## an isolated pair of neutral He and Li atoms, lowest electronic state found, head-on collision, by centre-of-mass energy
scalar-relativistic LDA results
remark: not checked against measurements
internuclear separation at closest approach for E = 1 eV: 1.259 Å
internuclear separation at closest approach for E = 3 eV: 1.013 Å
internuclear separation at closest approach for E = 10 eV: 0.763 Å
internuclear separation at closest approach for E = 30 eV: 0.537 Å
internuclear separation at closest approach for E = 100 eV: 0.301 Å
internuclear separation at closest approach for E = 300 eV: 0.1512 Å

## clean Mo(110), surface Mo atom (bonded to 10 Mo, and to Si of the adsorbate; level with the adsorbate-free surface's top heavy atom; one of 4 alike) beside reacted SiCl2 (split into Si (on Mo) and 2 × Cl (on Mo)), adsorption density 0.89 nm⁻²
r2SCAN+rVV10 results
remark: other products may be lower
shortest Mo–Mo bond length: 2.64 Å
length of the longest molybdenum–molybdenum bond: 3.30 Å
length of the Mo-Si bond to the adsorbed species: 2.43 Å

## gaseous SnFCl3, name: trichlorofluorotin
ωB97M-V without VV10//ωB97X-D3(BJ) results
dipole moment: 1.16 D

## one Ir atom on free-standing pristine monolayer 1T-PtSe2, at the transition state for passing through
r2SCAN+rVV10 results
d_⊥ from the sheet mid-plane: 0.50 Å
Bader charge of Ir: 0.21 e
Hirshfeld-partitioned spin magnetization on Ir: 0.34 Bohr magnetons
net magnetic moment (spin): 1 Bohr magnetons
minimum Ir–Se distance: 2.31 Å
minimum Ir–Pt distance: 2.60 Å

## the reaction Ta(NH)F3* → TaNF3* + H* on N-terminated ε-TaN(10-11)
rev-vdW-DF2 results
N-H separation at the saddle point for the dissociating bond: 1.40 Å
magnitude of the TS imaginary frequency with the slab atoms held fixed: 1344 1/cm
net QTAIM charge on the adsorbate in the transition state: -0.99 e
ZPVE correction to the forward barrier height: -0.18 eV

## zinc- and zirconium-codoped wurtzite GaN, with 16.7% and 16.7% of cation sites occupied, respectively, (0001) film, biaxial strain ε = -2%, one quasi-random cation arrangement in a Ga32Zn8Zr8N48 cell
r2SCAN+rVV10 results
remark: this method missed its lab check
high-frequency relative permittivity ε_∞ perpendicular to c: 6.05
electronic dielectric constant along [0001]: 6.30

## SiO2(101) (α-cristobalite, 4.9 single silanols/nm²), band of the bend of OH bonded to Si (mixed with the Si-O stretch of OH bonded to Si; the 2nd highest in wavenumber of 3 such; 4 modes per cell) at the reacting site after the step Hf-O-H* + ZrCl4 → Hf-O-ZrCl3* + HCl (earlier: HfCl4 binds at O-H and loses Cl as HCl, then H2O replaces the grafted group's Cl with OH, releasing HCl (three times)), cell area 1.6 nm²
r2SCAN+rVV10 results
remark: not checked against measurements; the product may have lower forms
infrared intensity per cell for polarization perpendicular to the surface: 190 km/mol

## a free-standing (001) film of 6 cation layers cut from polar orthorhombic (Pca21) ZrO2, polar axis c, 1×2 cell, with 1 × (F⁻ added on the positive face and O replaced by F on the negative face) per 53 Å² cell
one-shot HSE06 on r2SCAN+rVV10 orbitals and geometries results
remark: this method missed its lab check; the k-mesh can miss a band edge
E_vac − E_VBM(bulk) at the positive polar surface: 8.98 eV
ionization energy from the bulk VBM at the negative polar surface: 8.52 eV